DFT results

## gas-phase ion-pair formation e⁻ + SnMe3(NH2) → SnMe3⁺ + NH2⁻ + e⁻
CCSD(T)//ωB97X-D3(BJ) results
remark: not checked against measurements
thermochemical threshold at 0 K: 8.99 eV